Calculated properties

The (11$\bar{2}$0) surface plane of CoCuSnBi (P3m1) (8.1 Å film) was studied in r2SCAN, where its calculated band gap equals 0.0 eV.

RbCuCl$_3$ (I4/mmm) was studied in PBEsol, where its lowest optical phonon at the zone centre (negative if imaginary) equals 48.07 cm⁻¹.

The (11$\bar{2}$0) surface plane of LaCrAs$_2$ (R$\bar{3}$m) (6.0 Å film) was studied in PBEsol, where its work function equals 3.5 eV.

The (110) surface plane of Ag$_3$Al$_7$ (C2/m) (8.7 Å film) was studied in r2SCAN, where its surface energy equals 0.9 J/m2.

The (100) surface of LaRhSiN (P4/nmm) (4.0 Å film) was studied in r2SCAN, where its mean distance to the nearest neighbour equals 2.056 Å, its distance between the film's outermost nuclei equals 2.050 Å and its shortest distance between two atoms equals 1.788 Å.

Within PBEsol, Cu incorporated on the Zn sublattice in MgCdZn$_2$Te$_4$ (Amm2) (1 in 8) is found to have a calculated widest gap near the Fermi level of 1.032 eV and a calculated gap between filled and empty levels of 0.000 eV.

Cs$_4$RbCuSb$_2$ (R$\bar{3}$m) was studied in PBEsol, where its elastic Debye temperature equals 92.75 K.

Within mBEEF, Ni2Se3 (R-3) is found to have a calculated band gap of 0.0 eV.

Within r²SCAN+D3(BJ)-ATM, a sheet of NbWS$_2$Te$_2$ (Cm) (1 layer) (remark: doubtful) is found to have a work function of 5.1 eV.

The (11-20) surface of HfTaSi2C4 (P3m1) (8.1 Å film) was studied in PBEsol, where its work function equals 3.5 eV.

The (110) surface plane of IrNi$_3$CuAl$_5$ (P4mm) (4.1 Å film) was studied in PBEsol, where its surface energy equals 1.8 J/m2.

The (001) surface of CaSnF6 (Fm-3m) (8.4 Å film) was studied in HSE12s, where its electron affinity equals 3.6 eV.

Within WC, a neutral W vacancy in Nb$_6$WRh (Pm$\bar{3}$) (32-atom cell, from the pure elements) (remark: doubtful: it includes the strain energy of another functional's geometry) is found to have a formation energy of 3.0 eV.

Within r²SCAN+SOC, the (010) surface of YMoN3 (Ama2) (14.4 Å film) (remark: doubtful: it includes the strain energy of another functional's geometry) is found to have a surface energy of 1.0 J/m2.

P incorporated on the Ge sublattice in pyrochlore In$_2$Ge$_2$O$_7$ (1 in 8) was studied in HSE06, where its calculated widest gap near the Fermi level equals 2.755 eV and its calculated gap between filled and empty levels equals 0.000 eV. Measurements on undoped In2Ge2O7 (C2/m) find a band gap of 4.43 eV.

ordered Hf$_{0.5}$Zr$_{0.5}$N (Pmmn) was studied in PET-OMat-S (machine-learned potential) (remark: without LO-TO splitting), where its highest zone-center phonon equals 501 cm-1.